Crystal & Space group & Case & Functional & Result \\
\hline
Ir3Ge & I4/mcm & - & PET-OMat-S (machine-learned potential) & volume 14.6 Å³/atom \\
PdNb2S6 & C2/m & Bi-for-S substitution (Bi_S) (site 2 of 3), substitution level 1/18 & HSE06+D3(BJ) & density of states within about 0.4 eV of the Fermi level 0.161 states/eV per atom \\